When thermal ALD of Ni2Al3 on Al-terminated Ni2Al3(10-11) from Ni(dmap)2, then Al(C2H5)3 (doses: 10 Pa for 2 s then 100 Pa for 10 s, with 5 s purges, dmap: 1-dimethylamino-2-propoxide) is calculated with a mean-field microkinetic model on optB88-vdW//rev-vdW-DF2 (worse than guessing on published processes) (remark: this model missed its lab check; growth from the precursor alone may be false; the precursor already loosens a ligand as it lands; the model has no sink for the precursor's carbon, so any that stays limits growth; saturation is unsure, as dense layers rebuild the surface; growth, off the film's composition, with solid Al2O3 favoured; the amount may depend on the film's assumed reach; the co-reactant alone keeps depositing its own metal), the net Al atom uptake per ALD cycle at 400 °C is 1.5 atoms/nm² and the net Ni atom uptake per ALD cycle at 400 °C is 1.8 atoms/nm².
We ran PBEsol on HSE06 geometries on Be on Ga's site next to a vacancy of Ga in β-Ga2O3 (C2/m) (charge -1, spin 1/2, on the Ga site with 4 O at a mean 1.84 Å and the Ga site with 6 O at a mean 2.00 Å, about C1 symmetry, nucleus: Ga with 5 O at 1.87 to 1.99 Å, part of the defect, 3.3 Å from the atom with the most spin) (remark: this charge is never the stable one; the ground state is unsure) and found that its ∫(ρ↑ − ρ↓) dV over the atom's Voronoi cell is -0.002 electrons.
When a free-standing (110) film of 6 cation layers cut from rutile (P42/mnm) TiO2 (2×1 cell, bare, doped with 2 Ga for Ti and 1 O vacancy per 38 Å² cell, dopants in the middle layers) is calculated with r2SCAN on r2SCAN+rVV10 geometries (remark: not checked against measurements), the solution energy (taking up β-Ga2O3 and giving off rutile TiO2) is 0.900 eV per Ga and the magnitude of the change in the vacuum-level step ΔE_vac due to doping is 0.37 eV.
We ran PBEsol on the band of the Mo-O stretch of O bonded to Mo (one mode per cell) at the reacting site after the step O-H* + MoO2Cl2 → O-MoO2Cl* + HCl on hydroxylated m-HfO2(001) with 7.6 bridging OH/nm² (cell area 1.1 nm²) (remark: the product may have lower forms) and found that its average length of the stretching bonds is 1.694 angstrom.
We ran r2SCAN molecular dynamics on the recoil ejection of Si from the surface of NH2- and NH-bearing amorphous Si3N4 in reconstructed form, with HF added at 3.4 per nm² (kick along the outward normal to the Si atom and not to its ligands, which has 3 Si-N and 1 Si-F bonds to the surface or its ligands and lies 2.02 Å below the highest atom, 1.16 nm² cell at 0 K, one trajectory after a recoil of 19.0 eV, the departing fragment being the kicked atoms with any ligands that hung on them, less any that have broken away) (remark: a learned potential made the glass) and found that its m_sph of the departing fragment at t = 11.15 fs is 0.18 μB, its m_sph of the departing fragment at t = 23.89 fs is 0.48 μB, its m_sph of the departing fragment at t = 38 fs is 0.45 μB, its m_sph of the departing fragment at t = 54.08 fs is 0.45 μB, its m_sph of the departing fragment at t = 72.73 fs is 0.35 μB and its m_sph of the departing fragment at t = 91.89 fs is 0.30 μB.
When Ba/Ta co-substituted Pca2₁ Hf0.5Zr0.5O2 (Ba on 3.12% of cation sites, Ta on 6.25% of cation sites) (σ = 0, Zr15Hf14Ta2BaO64 SQS (one configuration), homogeneous P reversal through Pbcm, O anions traversing the metal planes) is calculated with r2SCAN+rVV10, the volume per cation at the transition state is 33.23 Å³ and the computed E_g (at the transition state) is 3.93 eV.
When potassium substituting for zirconium in ferroelectric orthorhombic ZrO2 is calculated with DD-RSH-CAM, the (+3/+1) level relative to the valence band maximum is 1.58 eV, the (+3/+1) level's depth below the conduction band minimum is 4.89 eV, the (+1/−1) level relative to the valence band maximum is 1.85 eV and the (+1/−1) level's depth below the conduction band minimum is 4.63 eV.
When an extra Y atom in amorphous Ti47N33O20 (relaxed from the largest voids, mean over sites) is calculated with r2SCAN (remark: this method missed its lab check; a learned potential made the glass; other atoms move most in some hops; single hops understate the barrier to diffusion), the single-hop diffusion barrier, easiest hop is 1.93 eV and the solution energy at the transition state of the lowest-barrier hop (bulk Y reference) is 0.63 eV.
We ran DD-r2SCAN + one-dimensional multiphonon theory with HSE06 coupling on gold substituting for hafnium in HfZrO4 (Pc) (M_tot = 0 μ_B at q = +1, M_tot = 1 μ_B at q = 0) (remark: the host also self-traps holes; near or past the s-wave limit, so it only shows fast capture; such values missed their lab check badly, and real capture can be far faster) and found that its hole capture cross-section σ_p at room temperature via direct multiphonon emission, defect charge q = 0 before capture is 3.6e-14 cm².
When nitrogen substituting for oxygen complexed with silicon substituting for lanthanum in hexagonal La2O3 (charge +2, on the O site with 4 La at 2.37 to 2.45 Å, atom: O with 1 N at 1.54 Å and 5 La at 2.62 to 2.94 Å, 1.5 Å from the defect) is calculated with r2SCAN ΔSCF (remark: such values missed their lab check), the O 1s BE shift referenced to the same crystallographic site in the pristine host is 2.36 eV, the O 1s core-level binding energy shift relative to the average over O sites in the perfect crystal is 2.10 eV, the O 1s BE shift due to initial-state effects, relative to the same lattice site in the pristine bulk is 2.06 eV and the final-state term of the O 1s CLS (referenced to the equivalent site in the defect-free bulk) is 0.30 eV.
We ran HSE06 on zinc substituting for titanium in tetragonal SrTiO3 (I4/mcm) (charge -1, spin 1/2, about C1 symmetry, nucleus: O with 1 Ti at 1.83 Å, 1 Zn at 2.06 Å and 3 Sr at 2.60 to 2.81 Å, 3.04 Å from the atom with the most spin) (remark: this charge is never the stable one; some of the distortion may be the host's own) and found that its smallest-magnitude principal value of the ¹⁷O hyperfine tensor is -2.19 MHz, its ¹⁷O HFC principal value A_ii (second largest in magnitude) is -2.21 MHz, its largest-magnitude principal value of the ¹⁷O hyperfine tensor is -12.0 MHz and its core-polarization contribution to the ¹⁷O isotropic hyperfine coupling constant is 2.68 MHz.
When the Mn_Ir-H_i pair in Ir (Fm-3m) (108-site cell, d_pair = 1.76 Å, 3 host neighbors in common, CN(H–Ir) = 3) is calculated with r2SCAN, the shortest H-Ir interatomic distance is 1.76 angstrom.
We ran r2SCAN+rVV10 on the ligand transfer F* + AlCl(CH3)2 → CH3* + AlFCl(CH3), which hands CH3 to a top Al atom (originally bonded to 2 O and 2 F; already with 2 CH3 in place of as many F) on fluorinated α-Al2O3(0001), with 10.2 F per nm² (1.37 nm² cell) (remark: the starting surface has a lower form) and found that its ZPE correction to the activation energy from the adsorbed state is 0.02 eV, its zero-point contribution to the energy of the transition state above the separated reactants is 0.05 eV and its zero-point energy correction to the pre-reaction adsorption energy is 0.03 eV.
We ran r2SCAN on an O atom (bonded to 1 Ga and 2 Zn; 2.75 Å from the defect) at an O vacancy holding two H (charge 0; as two H on metals; the missing O was bonded to 1 Ga and 3 Zn; nearest metals Ga at 1.6 Å, Zn at 2.1 Å, Zn at 2.2 Å, Zn at 3.0 Å and Zn at 3.5 Å) in amorphous oxide of Ga and Zn in the atomic ratio 1:5 (remark: such values missed their lab check; a learned potential made the glass; includes a lasting rearrangement of the glass; the sign means little, as η is near 1) and found that its nuclear quadrupole coupling constant C_Q of ¹⁷O is 4.67 MHz and its EFG asymmetry parameter η is 0.94.
When Al on Si's site next to Ga on Si's site in diamond cubic Si (Fd-3m) (net spin 0 μB at charge 0 and 1 μB at charge -1) is calculated with r2SCAN (remark: this method missed its lab check), the (0/−1) level relative to the valence band maximum is 0.24 eV and the (0/−1) level's depth below the conduction band minimum is 0.54 eV.
We ran harmonic transition-state theory on r2SCAN+rVV10//rev-vdW-DF2 on the reaction Pt(CH3)2(cod)* → Pt(CH2)(CH3)(cod)* + H* on Pt(111) (cod: 1,5-cyclooctadiene) (remark: the same calculation in rev-vdW-DF2 missed its lab check on barriers; it probably has a faster way to split) and found that its log₁₀ of the forward rate constant k_f (s⁻¹) at 200 °C is 6.2, its log₁₀ of the forward rate constant k_f (s⁻¹) at 300 °C is 7.4, its log₁₀ of the forward rate constant k_f (s⁻¹) at 400 °C is 8.3 and its reactive sticking coefficient at 300 °C (log10) is 0.0.
We ran transition-state theory on PBEsol on a Zr monomer on Ti(0001) (remark: the same calculation in r2SCAN+rVV10 missed its lab check on barriers; the program warned about an electronic state; only a scale, as the barrier is under 3 kT) and found that its single-path hopping rate in the most favourable direction at 100 °C is 4.6e+10 s⁻¹, its single-path hopping rate in the most favourable direction at 250 °C is 1e+11 s⁻¹ and its single-path hopping rate in the most favourable direction at 400 °C is 1.6e+11 s⁻¹.
When substitutional O on the S site at the Zn-core 30° Shockley partial in ZnS (F-43m) (Burgers vector 1/6⟨112⟩, line along ⟨110⟩, glide plane (111), core structure: glide set, unreconstructed, one defect per 15.2 Å of line) is calculated with r2SCAN (remark: this method missed its lab check in Si), the defect–dislocation binding energy for q = 0, positive for attraction is 0.32 eV.
We ran CCSD(T)//ωB97X-D3(BJ) on the gas-phase dissociation SeH(NiPr2) → SeH + NiPr2 (remark: not checked against measurements) and found that its BDE at 0 K is 1.95 eV.
We ran HSE06 on S on Ge's site in diamond-cubic Ge (Fd-3m) (in its lowest form at each charge) and found that its defect relaxation volume for q = 0 is 2.3 Å³, its slope of the defect formation energy versus biaxial strain in the (001) plane (tensile positive) for charge state 0 is -14 meV/%, its dE_f/dε for uniaxial stress ∥ [110] (ε > 0 in tension, q = 0, min. over orientations) is -49 meV/% and its highest slope of formation energy vs. tensile strain among defect orientations, uniaxial stress along [110], charge 0 is 36 meV/%.
We ran HSE06-D3(BJ)//r2SCAN+rVV10 on the etch step (*C)3Si• + FNO(g) → (*C)3SiF + NO(g) (the dangling bond taking F from FNO) on 4H-SiC(0001), with one H on each top Si atom (0.98 nm² cell) (remark: on the hexagonally stacked one of this polytype's two terraces) and found that its computed initial thin-slab band gap including surface states is 2.22 eV, its slab HOMO energy vs. vacuum before the reaction step is -5.64 eV, its position of the slab's lowest empty level prior to reaction, with the vacuum level set to zero is -3.42 eV, its computed electronic gap of the thin product slab (surface states included, no gas-phase products present) is 3.43 eV, its slab HOMO energy vs. vacuum after reaction, with any gas-phase product removed is -6.72 eV and its lowest unoccupied eigenvalue of the reacted slab, referenced to the vacuum level, with no gas-phase products present is -3.29 eV.
When the sodium interstitial in V2N (P-31m) is calculated with RPBE on r2SCAN geometries (remark: not checked against measurements), the E_sol(Na) vs. bulk Na is 7.38 eV.
When the reactant complex of the gas-phase oxidative addition Ir(Me-amd)(CO)2 + CH3CH2I → Ir(Me-amd)(C2H5)I(CO)2 (singlet; Me-amd: N,N'-dimethylacetamidinate) is calculated with ωB97X-D3(BJ), the distance between the C and I atoms whose bond is broken in the reaction is 2.13 angstrom, the Mayer bond order of the C–I bond broken in the reaction is 1.02, the r(Ir–C) for the bond made in the reaction is 3.73 angstrom, the Ir–C Mayer BO (bond made in the reaction) is 0.00, the r(Ir–I) for the bond made in the reaction is 4.96 angstrom and the Ir–I Mayer BO (bond made in the reaction) is 0.00.
When NiAl3 (Pnma) (cementite-type structure, axes c < a < b, in shear on (110) along [001], other stresses relaxed) is calculated with r2SCAN, the bond length d of the most stretched Al–Al pair at a shear strain of 0% is 2.773 angstrom, the bond length d of the most stretched Al–Al pair at a shear strain of 1.4% is 2.797 angstrom, the bond length d of the most stretched Al–Al pair at a shear strain of 3.5% is 2.833 angstrom, the bond length d of the most stretched Al–Al pair at a shear strain of 7% is 2.905 angstrom, the bond length d of the most stretched Al–Al pair at a shear strain of 8.8% is 2.950 angstrom and the bond length d of the most stretched Al–Al pair at a shear strain of 10.5% is 2.997 angstrom.
When interstitial H near the interface of SiO2 on the polar faces of Al0.25Ga0.75N (1.5 Å into the amorphous SiO2 from interface 1, the metal face, (0001), of Al0.25Ga0.75N against SiO2, bonded to 1 O at charge +1, bonded to 1 Ga at charge -1) is calculated with HSE06 (remark: one site in one model; a metastable level; the H stays a proton, with its electrons on the stack's own atoms; this method missed its lab check; includes rebonding), the vertical charge transition level above the Al0.25Ga0.75N VBM (charge 0 → +1) is 1.75 eV, the E_rel (q: 0 → +1, after the vertical transition) is 1.68 eV and the ΔQ between the relaxed geometries of charge states +1 and 0 is 18.4 amu^½ Å.
We ran r2SCAN+rVV10 on a single Mo atom adsorbed on monolayer 1T-SnS2 (without surface reaction) (remark: this method missed its lab check) and found that its E_bind vs. free atom (> 0 if bound) is 4.35 eV.
When the band of the rock of CH3 bonded to Si (mixed with the antisymmetric Si-C stretch of CH3 bonded to Si; the 2nd highest in wavenumber of 3 such; 2 modes per cell) at the reacting site before the step O-SiMe3* + GaMe3 → O-GaMe2* + SiMe4 (earlier: SiMe3(NMe2) binds at O-H and loses NMe2 as HNMe2) on hydroxylated α-cristobalite SiO2(101) (single silanols, 4.9 OH/nm²) (cell area 1.6 nm²) is calculated with PBEsol (remark: not checked against measurements; rough, from few k-points), the sum of the two in-plane components of the infrared intensity per cell is 97 km/mol.
When an In atom (in C2H6In; bonded to 2 C, and to P and In of the surface) of reacted InMe3 (split into C2H6In (on In and P) and CH3 (on P)) on clean InP(110) surface (θ = 0.68 nm⁻²) is calculated with r2SCAN ΔSCF on r2SCAN+rVV10 geometries (remark: its lab check passed, but had no case like this; its calibration, in a metal, may not carry over; other products may be lower), the In 3d5/2 binding energy (referenced to the vacuum level of the adsorbate-free surface, calibrated to one measured line) is 448.48 eV.
When beryllium substituting for gallium complexed with tin substituting for gallium in alpha-GaN (energetically preferred configuration in each charge state) is calculated with HSE06 (remark: not checked against measurements), the defect relaxation volume for q = 0 is -1.2 Å³, the slope of the defect formation energy versus biaxial strain in the (001) plane (tensile positive) for charge state 0 is 18 meV/%, the dE_f/dε for uniaxial stress ∥ [100] (ε > 0 in tension, q = 0, min. over orientations) is 4 meV/% and the highest slope of formation energy vs. tensile strain among defect orientations, uniaxial stress along [100], charge 0 is 9 meV/%.
When an In atom (bonded to 5 O; 2.51 Å from the defect) at interstitial H (charge -1; as a hydroxyl; nearest metals In at 2.5 Å, In at 2.6 Å, In at 2.6 Å, In at 2.8 Å and In at 2.9 Å) in amorphous In-Zn oxide (In:Zn = 5:1) is calculated with HSE06 on r2SCAN geometries (remark: such values missed their lab check, which had only other elements; a learned potential made the glass; it may ionize in a larger cell; metals trap two of the electrons, and in HSE06 such forms are almost never as stable as charge +1), the nuclear quadrupole interaction constant C_Q(¹¹⁵In) is -272 MHz.
We ran r2SCAN-D4/SMD//B3LYP-D4 on the aqueous oxidation of the Ga-As bond of GaCl2(H2O)-AsH2 (a cluster model of GaAs) by Br2 (3 further explicit waters, etchant at 1 mol/L, multistep oxidation) (remark: this method missed its lab check; the metal has fewer neighbors than in many solids, so may react far more easily than its film; the metal may hold too few waters; ωB97M-V's barriers on metals are below measured ones) and found that its ΔG‡ at 25 °C (maximum rise in G from the reactants or any prior minimum) is 11.0 kJ mol⁻¹ and its log10(k_Eyring/s⁻¹) per bond at 25 °C with 1 mol/L etchant is 10.9.
We ran RPBE on r2SCAN geometries on vacancy-assisted rhenium migration in PtAl2 (Fm-3m) (substituting for Al, as a complex with a vacant Al site) (remark: not checked against measurements; a structure wasn't relaxed in its final electronic state) and found that its impurity–vacancy binding energy (positive if attractive) is 0.53 eV.